Computed values

| crystal | symmetry | case | theory | remark | result |
|---|---|---|---|---|---|
| TiAl | P4/mmm | Ar trapped at a vacancy of Ti, Ar next to 4 Ti and 8 Al, including the vacancy's formation, Ar taken from Ar gas, removed Ti referred to the pure element | RPBE on rescaled r²SCAN geometries | not checked against measurements; run without spin, though r2SCAN would give the crystal moments | solution energy without ZPE correction 6.26 eV; dissolution energy with r2SCAN zero-point correction 6.28 eV |
| IrSi | Pnma | Mo on Si's site | PBEsol on r²SCAN geometries | not checked against measurements | dissolution energy of Mo with elemental bulk Mo and Si as reference states 2.77 eV |